Computed values

r2SCAN meta-GGA run on Sc4MgPdGa2 in R-3m finished: mean Bader charge on scandium atoms = 1.41 e, mean Bader charge on magnesium atoms = 1.18 e, mean Bader charge on palladium atoms = -1.96 e, mean Bader charge on gallium atoms = -2.42 e
r²SCAN+rVV10 run on C16H16 in P-4n2, tetragonal finished: band-gap shift per unit pressure = -96.5 meV/GPa, calculated derivative of the band gap with respect to ln V = 1.30 eV, calculated volume deformation potential of the minimum direct band gap = 1.61 eV, bulk modulus −V(∂P/∂V) = 13.5 GPa
r²SCAN+U shifted to the HSE06 gap run on CoMn2(PO4)3 in P-1, triclinic finished: calculated absorption onset energy minus bandgap = 0.18 eV, energy at which direct absorption first reaches 10 per micrometre = 2.38 eV, direct optical absorption coefficient α at λ = 589 nm = 0.00 per μm, ideal solar cell efficiency for a 0.5 μm thick absorber with direct absorption only = 14.4 %
r2SCAN meta-GGA run on HfSnMoO6 in P42nm finished: band-gap shift per unit pressure = -2.0 meV/GPa, calculated derivative of the band gap with respect to ln V = 0.45 eV, calculated volume deformation potential of the minimum direct band gap = 0.37 eV, d ln μ/d ln V of the magnetic moment μ = 0.18, bulk modulus −V(∂P/∂V) = 225 GPa
r2SCAN meta-GGA run on Gd4Si3S12 in R3c, rhombohedral, 155Gd Mössbauer spectrum finished: mean isomer shift δ with respect to a source in SmPd3 = 0.60 mm/s
r2SCAN meta-GGA run on Hf3Zn3N in Fd-3m, cubic finished: N quadrupolar coupling constant CQ (absolute value) = 0.334 MHz, highest NQR transition frequency for N = 0.250 MHz
r²SCAN+rVV10 run on Zn(NH3)2Se4 in P2_1, monoclinic finished: C44 = 12.6 GPa, C55 = 8.9 GPa, C66 = 9.9 GPa, C15 = -1.3 GPa, C25 = 2.2 GPa, C35 = 2.1 GPa
GW (G0W0@r²SCAN) run on BaBiO(BO3) in Pnma, orthorhombic finished: calculated VBM–CBM gap = 5.72 eV
HSE06 hybrid DFT run on IrHBr4 in C2/c finished: calculated VBM–CBM gap = 3.02 eV
r2SCAN meta-GGA run on NaCaBeSi2O6F in P212121 finished: C11 = 228 GPa, C12 = 80.9 GPa, C13 = 53.0 GPa, C22 = 232 GPa, C23 = 47.4 GPa, C33 = 136 GPa
r²SCAN+rVV10 run on Au(HF2)F4 in C2, monoclinic finished: electron effective mass along a direction 15° from [001] = 2.0 m0, electron effective mass me* along the b direction = 7.2 m0, mn* at 15° to the bc-plane normal = 30 m0
r²SCAN+rVV10 run on Rb2TlInSe4 in I-4, tetragonal finished: n-type DOS effective mass = 0.33 m0, electron effective density of states (Nc) at 300 K = 4.7e+18 cm⁻³, energy difference between the first and second conduction bands = 1.93 eV, effective mass (holes) = 0.67 m0, m*_DOS,h = 0.71 m0, NV (300 K) = 1.5e+19 cm⁻³
r2SCAN meta-GGA run on Sc6Ge2P3Se in C2/m, monoclinic finished: absorptive part ε2 of the interband dielectric function averaged from 800 to 2500 nm = 18
r²SCAN+U+rVV10 run on AgV2Br8 in C2/m, monoclinic finished: shortest V–Br bond length = 2.32 Å, shortest Ag–Br bond length = 2.83 Å
r2SCAN meta-GGA run on Cs2RbCoH6 in Fm-3m finished: calculated VBM–CBM gap = 2.32 eV
r2SCAN meta-GGA run on Sr3Ga4O9 in P-1 finished: B/G ratio = 2.58, longitudinal speed of sound = 5.13 km/s, transverse wave speed cT = 2.60 km/s, average elastic wave velocity vm = 2.91 km/s, TD = 350 K, minimum lattice thermal conductivity = 0.94 W/m·K
r²SCAN+rVV10 run on K2BaCaCl6 in P2_1/c, monoclinic finished: mean Bader charge on potassium atoms = 0.87 e, mean Bader charge on barium atoms = 1.60 e, mean Bader charge on calcium atoms = 1.60 e, mean Bader charge on chlorine atoms = -0.82 e
r²SCAN shifted to the HSE06 gap run on CaTiF6 in C2/m, monoclinic finished: static index of refraction (electronic only) = 1.45, high-frequency dielectric constant = 2.09, refractive index n (λ = 589 nm) = 1.46, double refraction at long wavelengths = 0.000, birefringence value (Δn) at λ = 589 nm = 0.000, Abbe number = 51
r2SCAN meta-GGA run on LiRu2Ga3 in Cmmm, orthorhombic finished: orbital-resolved DOS at EF for Ru 4d (eV⁻¹ per Ru atom) = 0.59, orbital-resolved DOS at EF for Ga 4s (eV⁻¹ per Ga atom) = 0.017, orbital-resolved DOS at EF for Ga 4p (eV⁻¹ per Ga atom) = 0.19
r²SCAN+U+rVV10 run on KCeVCl6 in P-31c, trigonal finished: magnetic moment = 0.00 Bohr magnetons per atom
r2SCAN meta-GGA run on Ca8Sn2Ge in C2/m, monoclinic finished: d ln μ/d ln V of the magnetic moment μ = 0.41, bulk modulus −V(∂P/∂V) = 26.1 GPa
r²SCAN+rVV10 run on C12H8AgN3O3S in P-1, triclinic finished: shear modulus = 4.6 GPa, Young modulus = 12.6 GPa, Poisson's ratio = 0.38, D_calc = 2.19 g cm⁻³, bulk modulus −V(∂P/∂V) = 15.6 GPa, universal elastic anisotropy (AU) = 8.2
r2SCAN meta-GGA run on SrZnGe2 in Cmcm, orthorhombic finished: Re(ε) at 633 nm = 0.51, imaginary permittivity ε″ at 633 nm = 12
r2SCAN meta-GGA run on CaYCuGa in F-43m, cubic finished: 400–700 nm absorption cross section per volume of a sphere in water in the small-particle limit = 16 μm²/μm³, 700–1350 nm absorption cross section per volume of a sphere in water in the small-particle limit = 10 μm²/μm³